Simulation summary

With r²SCAN, we obtain for Mg5Zn12Al2 (C2/m) a mean Bader basin volume V_Bader of Mg of 7.1 Å³, a mean Bader basin volume V_Bader of Zn of 21.3 Å³ and a mean Bader basin volume V_Bader of Al of 13.6 Å³.